{"compound": "gaseous Co(OAc)2⁺", "system": "cation of: bis(acetato)cobalt", "method": "ωB97M-V//ωB97X-D3(BJ)", "multiplicity of the most stable spin state": 3}
{"compound": "gaseous Ta(NtBu)H2⁺", "system": "cation of: (tert-butylimido)dihydridotantalum", "method": "ωB97M-V//ωB97X-D3(BJ)", "multiplicity of the most stable spin state": 1}
{"compound": "gaseous HfMe2", "system": "name: dimethylhafnium", "method": "ωB97M-V//ωB97X-D3(BJ)", "remark": "the spin-orbit correction may lower a closed shell slightly too much", "multiplicity of the most stable spin state": 1}
{"compound": "gaseous Si(NH2)(OMe)", "system": "name: amido(methoxo)silicon", "method": "ωB97M-V//ωB97X-D3(BJ)", "multiplicity of the most stable spin state": 1}
{"compound": "gaseous TaMe⁻", "system": "anion of: methyltantalum", "method": "ωB97M-V//ωB97X-D3(BJ)", "multiplicity of the most stable spin state": 4}
{"compound": "gaseous TiCl2(OEt)⁺", "system": "cation of: dichloro(ethoxo)titanium", "method": "ωB97M-V//ωB97X-D3(BJ)", "multiplicity of the most stable spin state": 1}
{"compound": "gaseous RhOI", "system": "name: iodooxorhodium", "method": "ωB97M-V//ωB97X-D3(BJ)", "multiplicity of the most stable spin state": 3}
{"compound": "gaseous Cr(CO)5⁻", "system": "anion of: pentacarbonylchromium", "method": "ωB97M-V//ωB97X-D3(BJ)", "multiplicity of the most stable spin state": 2}